Simulation summary

Task: estimate the PBE result for the (11-20) surface of NiCdZnSn in P3m1 (4.2 Å film) (remark: doubtful).
Answer: density of states within about 0.2 eV of the Fermi level 0.433 states/eV per atom

Task: estimate the r2SCAN result for ordered Ge₀.₇₅Sn₀.₂₅ in C2/m, no. 12.
Answer: density of states within about 0.2 eV of the Fermi level 0.052 states/eV per atom

Q: What does PBE+D3(BJ) give for a two-dimensional (2D) nanosheet of TaHfSe₄ in C2/m, no. 12 (1 layer thick) (remark: doubtful)?
A: The density of states within about 0.2 eV of the Fermi level is 0.385 states/eV per atom.

Q: What does revPBE+D3(BJ) give for Si₂CGe in Pmn2₁, no. 31?
A: The density of states within about 0.2 eV of the Fermi level is 0.132 states/eV per atom.

Q: What does r2SCAN give for RuVN(100) in I-4m2, no. 119 (film thickness 4.0 Å)?
A: The density of states within about 0.2 eV of the Fermi level is 0.839 states/eV per atom.

Task: estimate the LDA result for WGeSi in I4mm, no. 107.
Answer: density of states within about 0.2 eV of the Fermi level 0.169 states/eV per atom and mean Fermi velocity 4.937 10⁵ m/s

Task: estimate the LDA result for a two-dimensional (2D) nanosheet of monoclinic molybdenum(IV) telluride (1 layer thick).
Answer: density of states within about 0.2 eV of the Fermi level 0.197 states/eV per atom

Task: estimate the PBE+D3(BJ) result for a two-dimensional (2D) nanosheet of SnCuO₂ in P4mm, no. 99 (1 layer thick) (remark: doubtful).
Answer: density of states within about 0.2 eV of the Fermi level 0.237 states/eV per atom

Task: estimate the LDA result for a slab cut parallel to the (111) plane of ZnLi (thickness t ≈ 14 Å).
Answer: density of states within about 0.2 eV of the Fermi level 0.407 states/eV per atom

Task: estimate the PBEsol result for fct PtCo(110) (film thickness 11.3 Å).
Answer: density of states within about 0.2 eV of the Fermi level 1.347 states/eV per atom, spin polarisation near the Fermi level -63.62 % and largest spin moment on one atom 1.969 μB

Task: estimate the PBEsol result for ZnCuO₂ in Pmma, no. 51.
Answer: density of states within about 0.2 eV of the Fermi level 0.367 states/eV per atom

Task: estimate the rev-vdW-DF2 result for a two-dimensional (2D) nanosheet of Pt₃Te₂ in I4/mmm, no. 139 (3-layer-thick film) (remark: doubtful).
Answer: density of states within about 0.2 eV of the Fermi level 0.425 states/eV per atom

Q: What does LDA give for a two-dimensional (2D) nanosheet of 1T-tantalum(IV) sulfide in P-3m1, no. 164 (1 layer thick)?
A: The density of states within about 0.2 eV of the Fermi level is 0.492 states/eV per atom.

Q: What does PBE give for the (10-10) surface of CoZn in P63/mmc (4.5 Å film)?
A: The density of states within about 0.2 eV of the Fermi level is 0.959 states/eV per atom, the spin polarisation near the Fermi level is -52.32 % and the largest spin moment on one atom is 1.527 μB.

Q: What does PBE give for CdMnPI(11-20) in P3m1, no. 156 (film thickness 5.9 Å) (remark: doubtful: the cells may differ in a second way, such as a distortion that only some of them made, so their differences needn't come from the stated change)?
A: The density of states within about 0.2 eV of the Fermi level is 0.418 states/eV per atom, the spin polarisation near the Fermi level is 57.55 % and the largest spin moment on one atom is 3.176 μB.

Q: What does LDA give for a two-dimensional (2D) nanosheet of yttrium monochloride (YCl) in R-3m, no. 166 (2-layer-thick film)?
A: The density of states within about 0.2 eV of the Fermi level is 1.565 states/eV per atom.

Task: estimate the PBEsol result for a slab cut parallel to the (11-20) plane of PdLi (thickness t ≈ 10 Å) (remark: doubtful).
Answer: density of states within about 0.2 eV of the Fermi level 0.396 states/eV per atom

Q: What does PBE give for L12 In₃Y(111) (film thickness 7.9 Å) (remark: doubtful)?
A: The density of states within about 0.2 eV of the Fermi level is 0.621 states/eV per atom.

Q: What does RPBE give for ordered NiP₀.₅As₀.₅ in C2/m, no. 12?
A: The density of states within about 0.2 eV of the Fermi level is 0.446 states/eV per atom.

Q: What does PBE give for LaGeSi in I-4m2, no. 119?
A: The density of states within about 0.2 eV of the Fermi level is 0.439 states/eV per atom, the shear modulus (Hill average) is 25.00 GPa, the Young's modulus (Hill average) is 66.85 GPa, the elastic constant C11 is 95.87 GPa, the elastic constant C12 is 51.25 GPa and the elastic constant C13 is 55.13 GPa.

Q: What does PBEsol give for Ga₃Zr in I4/mmm, no. 139?
A: The density of states within about 0.2 eV of the Fermi level is 0.285 states/eV per atom and the mean Fermi velocity is 7.315 10⁵ m/s.

Q: What does r2SCAN give for the (100) surface of HfCoNiSi2 in P4/nmm (5.5 Å film)?
A: The density of states within about 0.2 eV of the Fermi level is 0.884 states/eV per atom.

Q: What does PBE give for Cu₅Ni₂(100) in C2/m, no. 12 (film thickness 4.0 Å) (remark: doubtful)?
A: The density of states within about 0.2 eV of the Fermi level is 0.942 states/eV per atom.

Task: estimate the PW91 result for epsilon-SnCu₃(100) in Pmmn, no. 59 (film thickness 4.2 Å).
Answer: density of states within about 0.2 eV of the Fermi level 0.496 states/eV per atom

Task: estimate the LDA (VWN) result for a two-dimensional (2D) nanosheet of SnTaSe₄ in P2/m, no. 10 (1 layer thick).
Answer: density of states within about 0.2 eV of the Fermi level 0.443 states/eV per atom

Task: estimate the PBE result for SnTiSSe₃ in Pm, no. 6.
Answer: density of states within about 0.2 eV of the Fermi level 0.264 states/eV per atom

Q: What does r2SCAN give for Mn₂SrAs₂(11-20) in P-3m1, no. 164 (film thickness 4.0 Å) (remark: not the ground state)?
A: The density of states within about 0.2 eV of the Fermi level is 0.376 states/eV per atom, the spin polarisation near the Fermi level is 53.42 % and the largest spin moment on one atom is 3.610 μB.

Task: estimate the r²SCAN+D3(BJ)-ATM+SOC result for bcc molybdenum(110) (film thickness 6.7 Å).
Answer: density of states within about 0.2 eV of the Fermi level 0.901 states/eV per atom

Task: estimate the LDA result for the (001) surface of rock-salt HfN in Fm-3m (13.5 Å film).
Answer: density of states within about 0.2 eV of the Fermi level 0.274 states/eV per atom

Task: estimate the r2SCAN result for a slab cut parallel to the (11-20) plane of AlHf (approx. thickness 8 Å, Mn instead of the outermost Al) (remark: doubtful).
Answer: density of states within about 0.2 eV of the Fermi level 0.688 states/eV per atom

Q: What does WC give for AlCu in R-3m, no. 166?
A: The density of states within about 0.2 eV of the Fermi level is 0.308 states/eV per atom and the mean Fermi velocity is 9.481 10⁵ m/s.

Q: What does PBE give for a (0001) film of TaSi2 (about 9 Å thick, with Mo for the outermost Ta)?
A: The density of states within about 0.2 eV of the Fermi level is 0.631 states/eV per atom.